DFT results

1. MgZnO2 (Pmc21), S on O's site, an ordered alloy, on the 2a site with 2 Mg + 2 Zn neighbours at a mean 1.98 Å: DD-RSH-CAM (remark: a further charge may be stable) max. stable charge state q 4 e, lower limit of the stable charge states 0.00 e
2. bare Rh(111) surface, reaction Cl* + AlMe2* → AlMe2Cl (ligand's removal by a reducing agent's fragment; following AlMe2Cl → AlMe2* + Cl*; the grafted Al is bonded to three Rh of the surface), periodic surface cell, 0.99 nm²: r²SCAN+rVV10 (remark: r2SCAN+rVV10's magnetism here may be an artefact) qB(reacting Al, TS) 2.25 e, qB(reacting C, TS) -0.43 e, qB(reacting Cl, TS) -0.57 e
3. CCCH2CH2CHO_ads on iridium (100): rev-vdW-DF2 shortest C-Ir distance (adsorbate C, surface Ir) 1.99 angstrom, shortest H-Ir distance (adsorbate H, surface Ir) 1.78 angstrom, shortest O-Ir distance (adsorbate O, surface Ir) 2.16 angstrom, longest C–C bond in the adsorbed species 1.54 angstrom, r(C–H) within the adsorbate 1.26 angstrom, r(C–O) within the adsorbate 1.41 angstrom
4. an S vacancy with added N near the interface of amorphous HfO2 on monolayer WS2, 1.5 Å into the monolayer WS2 from interface 1: HISS (remark: one site in one model; not checked against measurements) detachment energy of nitrogen as a free atom, with the charge state staying at 0 5.80 eV, detachment energy of nitrogen as a free atom, with the charge state staying at -1 6.67 eV, N binding energy vs. the free atom, positive when bound, EF at the 1L-WS2 VBM 5.80 eV, binding energy (positive if bound) relative to a free N atom, Fermi level at mid-gap of monolayer WS2 6.27 eV, ΔEb (positive if bound) vs. a free N atom, EF = Ec of monolayer WS2 6.67 eV
5. nickel silicide NiSi2 (Fm-3m, #225), substitutional silver on the nickel site (AgNi), chemical-potential range limited by precipitation of the pure elements or by vacancies forming spontaneously, without other compounds as competing phases: optB86b-vdW on r²SCAN geometries (remark: not checked against measurements) Ag impurity formation energy in the Ni-rich limit, referenced to bulk Ag 3.40 eV, Ag impurity formation energy in the Si-rich limit, referenced to bulk Ag 2.41 eV
6. amorphous multicomponent oxide with In, Ga and Zn cations in a mole ratio of 2:1:3, In atom (neighbours O at 2.11, 2.13, 2.17, 2.17, 2.21 and 2.24 Å; nearest metal Ga at 2.92 Å), melt-quench model no. 3, without defects: LAK ΔSCF on r²SCAN geometries (remark: not checked against measurements; a learned potential made the glass) In 3d binding energy relative to the average for indium in the defect-free film -0.10 eV
7. reaction Al(CH3CH(CH2)CH3)Cl* → Al(CH3CH(CH2)CH3)* + Cl* on Al/Cu-terminated η2-CuAl(001) (axes b < c < a): harmonic transition-state theory on RPBE//rev-vdW-DF2 log10 of the forward rate constant in s⁻¹ at 200 °C 9.1, log10 of the forward rate constant in s⁻¹ at 300 °C 9.7, log10 of the forward rate constant in s⁻¹ at 400 °C 10.2, common logarithm of the rate constant of the back reaction in s⁻¹ per site, at 300 °C and unit coverages 9.1
8. glassy Ga2O3, Ga atom (bonded to 5 O at 1.87 to 2.09 Å), melt-quench model no. 5, without defects: r²SCAN with semicore states (remark: such values missed their lab check; a learned potential made the glass) ⁷¹Ga NMR quadrupolar coupling parameter C_Q -15.2 MHz
9. wurtzite ZnO with Li on 25% of the cation sites and Ga on 25% of the cation sites, stress-free, one quasi-random Zn24Li12Ga12O48 cell, uniform polarization reversal through the layered hexagonal structure: HSE06 on r²SCAN+rVV10 geometries (remark: not checked against measurements) ferroelectric switching barrier 88.4 meV per formula unit
10. ZrO2 (polar orthorhombic Pca2₁) doped with Zn on 3.12% of the cation sublattice and charge-balanced by vacancies on 1.56% of O sites, Zr31ZnO63 SQS (one configuration), (001) film strained biaxially by +2%, collective polarization reversal, o-t-o path: HSE06 on r²SCAN+rVV10 geometries (remark: not checked against measurements; the path passes a structure below both polar states; the tetragonal structure is no minimum here, so the path may pass by others) ferroelectric switching barrier 30.4 meV per formula unit
11. an extra Ag atom in silicon-rich hydrogenated amorphous silicon nitride (SiN:H) with 13% H, mean over cells' lowest sites: PBEsol on r²SCAN geometries (remark: not checked against measurements; the glass is a bond-switching model; an electronic state is unsure; charge or spin leaves the guest in some cells; inside a band) ε(+/2+) − Ev -0.55 eV
12. HfO2 (Pca2₁) doped with Sn at 6.25% of the cation sublattice, Hf30Sn2O64 SQS supercell, one configuration, matched to the polar phase's (001) plane at +2% biaxial strain, own lowest-energy orientation: HSE06 on r²SCAN+rVV10 geometries (remark: not checked against measurements) HOMO energy relative to the polar Pca2_1 film, anion-aligned -0.03 eV, E_CBM − E_CBM(polar Pca21 film), aligned at the anions 0.06 eV
13. luzonite Ga0.75Al0.25As (P-43m, #215), phosphorus at an interstitial site (P(i)), atomically ordered alloy: r2SCAN meta-GGA Bader charge of the P atom in charge state +1 -0.48 e, Bader charge of the P atom in charge state -1 -1.06 e
14. the gas-phase abstraction Cu(dmap)2 + CH3 → Cu(CH3N(CH3)CH2C(CH3)O)(dmap) + CH4, dmap: 1-dimethylamino-2-propoxide: ωB97M-V//ωB97X-D3(BJ) (remark: spin-contaminated) quantum tunnelling correction factor at 100 °C from the Eckart model for the highest transition state 2.1, quantum tunnelling correction factor at 200 °C from the Eckart model for the highest transition state 1.6, quantum tunnelling correction factor at 300 °C from the Eckart model for the highest transition state 1.4, quantum tunnelling correction factor at 400 °C from the Eckart model for the highest transition state 1.2
15. added Ru atom in a-Sc2O3, q = +1, EF = Eg/2 above the VBM, average of the lowest-energy sites of all cells: DD-PBE0 on r²SCAN geometries (remark: not checked against measurements; a learned potential made the glass) E_sol (ref. free Ru atom) -2.99 eV
16. a-InGaO (In:Ga = 1:1), In atom (bonded to 6 O at 2.09 to 2.35 Å), melt-quench model no. 7, without defects: r²SCAN with semicore states (remark: such values missed their lab check, which had only other elements; a learned potential made the glass) nuclear quadrupole interaction constant C_Q(¹¹⁵In) -207 MHz
17. α-cristobalite SiO2(101) with 4.9 single silanols per nm², band of the O-H stretch of hydrogen-bonded OH bonded to Si (the lower in wavenumber of 2 such; one mode per cell) at the reacting site after the step O-Ru(EtCp)* + N2H4 → O-Ru(NHNH2)* + EtCpH (earlier: Ru(EtCp)(dmpd) binds at O-H and loses dmpd as Hdmpd; dmpd = 2,4-dimethylpentadienyl), 1.6 nm² cell: r²SCAN+rVV10 (remark: such values missed their lab check in r2SCAN+rVV10; the product may have lower forms) ν̃_harm 2637 cm-1, ν̃_harm with H replaced by ²H 1942 cm-1
18. one F atom on a free-standing trigonal-prismatic (1H) WS2 monolayer with one missing S in each face at the closest possible spacing: transition-state theory on r²SCAN+rVV10 (remark: not checked against measurements; bonds of the sheet break open; only between two bound sites, not for getting free; rough, by a factor of ten or more; no tunnelling) decadic logarithm of the rate coefficient in s⁻¹ for surmounting the through-sheet barrier from the landing site at 25 °C -38.6, log₁₀ of the TST pre-exponential factor in s⁻¹ for through-sheet crossing from the landing site, 25 °C 12.7, decadic logarithm of the rate coefficient in s⁻¹ for surmounting the through-sheet barrier from the landing site at 400 °C -10.0, log₁₀ of the TST pre-exponential factor in s⁻¹ for through-sheet crossing from the landing site, 400 °C 12.7
19. a-InGaO (In:Ga = 1:5), O atom (bonded to 3 Ga; 2.83 Å from the defect) at an O vacancy holding one H (charge -1; as H on metal; the missing O was bonded to 1 In and 2 Ga; nearest metals In at 1.8 Å, Ga at 2.0 Å, Ga at 2.2 Å, Ga at 3.3 Å and Ga at 3.5 Å): r2SCAN meta-GGA (remark: such values missed their lab check; a learned potential made the glass; metals trap two of the electrons, and in HSE06 such forms are almost never as stable as charge +1) nuclear quadrupole coupling constant C_Q of ¹⁷O 5.60 MHz, asymmetry ηQ of the quadrupole coupling tensor 0.16
20. a-InGaZnO4 cooled at a rate of 3 × 10¹² K/s, O atom (bonded to 1 In and 3 Zn at 1.89 to 2.21 Å), melt-quench model no. 6, without defects: LAK on r²SCAN geometries (remark: such values missed their lab check; a learned potential made the glass) nuclear quadrupole coupling constant C_Q of ¹⁷O -1.59 MHz
21. the gas-phase protolysis Mo(CH2CHCH2)Cp(CO)2 + HN(CH3)2 → Mo(N(CH3)2)Cp(CO)2 + CH3CHCH2: transition-state theory with Eckart tunneling on PBE0-D3(BJ)//ωB97X-D3(BJ) (remark: the same calculation in ωB97M-V missed its lab check on rates) log10 k at 100 °C (high-pressure limit, k in cm³ molecule⁻¹ s⁻¹) -29.0, log10 k at 200 °C (high-pressure limit, k in cm³ molecule⁻¹ s⁻¹) -26.1, log10 k at 300 °C (high-pressure limit, k in cm³ molecule⁻¹ s⁻¹) -24.2, log10 k at 400 °C (high-pressure limit, k in cm³ molecule⁻¹ s⁻¹) -22.7
22. A-La2O3, substitutional iron on the lanthanum site (FeLa), charge +2, spin 7/2, about Cs symmetry, nucleus: Fe with 4 O at 1.91 Å, part of the defect and with the most spin: HSE06 hybrid DFT (remark: transition-metal guests' couplings missed their lab check; the orbital term is left out, and may be large) ⁵⁷Fe hyperfine coupling constant A1 (principal values A1, A2, A3 in order of increasing magnitude) -12.7 MHz, principal component of the ⁵⁷Fe hyperfine tensor (second largest in magnitude) -12.8 MHz, largest-magnitude principal component of A(⁵⁷Fe) -12.8 MHz, core spin-polarisation part of the isotropic HFCC a_iso of ⁵⁷Fe -20.2 MHz
23. Si(SiH3)2(OH)-H cluster (silicon model) with its Si-H bond oxidized by H2O2 and F⁻ in aqueous solution, 3 extra explicit water molecules, etchant 1 M with components pre-complexed, non-lowest alternative, multi-step oxidation: ωB97M-V/C-PCM//B3LYP-D4 (remark: this method missed its lab check; probably too high, as this functional overestimates saddles with a long O-O bond) free energy of activation ΔG_act (25 °C, max. rise from reactants or any prior minimum) 98.2 kJ mol⁻¹
24. Si(100)-(2×1), with one H on each dimer atom, band of the C-C stretch of CH bonded to two C and Ru (mixed with the bend of CH bonded to two C and Ru; C-C stretch of CH2 bonded to two C; the highest in wavenumber of 3 such; one mode per cell) at the reacting site after the step Si-H* + Ru(EtCp)(dmpd) → Si-Ru(EtCp)* + Hdmpd (dmpd = 2,4-dimethylpentadienyl), 1.2 nm² cell: DFT (PBEsol) (remark: not checked against measurements; the product may have lower forms; rough, from few k-points) IR band intensity per simulation cell (sum over both field directions parallel to the surface) 20 km/mol
25. aminated monoclinic HfO2(001) with 3.8 × 10¹⁴ cm⁻² bridging NH2 and 3.8 × 10¹⁴ cm⁻² bridging OH, surface Hf atom (bonded to 5 O and N, and to O of the adsorbate; 1.2 Å below the adsorbate-free surface's top heavy atom) beside intact adsorbed iPrOH, surface coverage 0.95 nm⁻²: r²SCAN+rVV10 (remark: the surface is metastable, as it has a lower form) shortest Hf–O bond length 1.99 angstrom, maximum Hf–O bond length 2.24 angstrom, d(Hf–N) 2.21 angstrom, substrate–adsorbate bond distance d(Hf–O) 2.38 angstrom
26. Ge(100)-(2×1), with one H on each dimer atom, Ga atom (in C2H6Ga; bonded to 2 C, and to Ge of the surface) of the adsorbed product of the step Ge-H* + GaMe3 → Ge-GaMe2* + CH4, coverage 0.78 per nm²: r²SCAN ΔSCF on r²SCAN+rVV10 geometries (remark: its lab check passed, but had no case like this; its calibration, in a metal, may not carry over; the product may have lower forms) Ga 2p3/2 core ionization energy (relative to the vacuum level of the surface with no adsorbate, calibrated using one experimental peak) 1121.76 eV
27. C_O-H complex near the a-SiO2/a-InGaZnO4 interface, at a depth of 1.7 Å in amorphous InGaZnO4 from interface 1: HSE06 hybrid DFT (remark: one site in one model; one charge is only metastable; the passivant doesn't stay bonded at the defect; includes a wider rearrangement of the stack; this method missed its lab check) +3/+2 trap level above the valence band edge of amorphous InGaZnO4 3.22 eV
28. N_Si–H complex near the SiO2/Si(001) interface (model 2), at a depth of 0.8 Å in amorphous SiO2 from interface 1: TASK (remark: one site in one model; one charge is only metastable; includes a wider rearrangement of the stack; its depth differs with its charge; the same calculation in HSE06 missed its lab check) (0/-1) charge transition level above the Si VBM 3.84 eV, (0/-2) charge transition level above the Si VBM 2.38 eV
29. gas-phase protonolysis WO2Cl2 + (CH3)3CNH2 → WO2((CH3)3CNH)Cl + HCl: ωB97M-V//ωB97X-D3(BJ) quantum tunnelling correction factor at 100 °C from the Eckart model for the highest transition state 1.1, quantum tunnelling correction factor at 200 °C from the Eckart model for the highest transition state 1.1, quantum tunnelling correction factor at 300 °C from the Eckart model for the highest transition state 1, quantum tunnelling correction factor at 400 °C from the Eckart model for the highest transition state 1
30. HfZrO4 (Pc), Ga on Hf's site next to Ta on Hf's site, polar orthorhombic phase, Hf and Zr in alternate (001) planes, charge 0, atom: Ta with 7 O at 1.93 to 2.24 Å, part of the defect: PBEsol ΔSCF on r²SCAN geometries (remark: such values missed their lab check, which had only other elements; the frozen core may make Ta's shifts 10 to 20% too large) Ta 4f core-level binding energy shift relative to substitutional Ta on the Hf site in charge state +1 -0.31 eV
31. gas-phase reaction Sb(N(CH3)2)3 + AlH3 → SbH(N(CH3)2)2 + AlH2(N(CH3)2): r²SCAN-D4//ωB97X-D3(BJ) (remark: not checked against measurements) enthalpy of reaction at 298 K -87.0 kJ mol⁻¹
32. carbon on the oxygen site near the interface of a-HfO2 on a-InGaZnO4, at a depth of 3.1 Å in amorphous InGaZnO4 from interface 1: TASK (remark: one site in one model; a metastable level in HSE06; the glass itself may hold the carrier; includes a wider rearrangement of the stack; its depth differs with its charge; the same calculation in HSE06 missed its lab check) +4/+3 trap level above the valence band edge of amorphous InGaZnO4 2.27 eV, +3/+2 trap level above the valence band edge of amorphous InGaZnO4 2.07 eV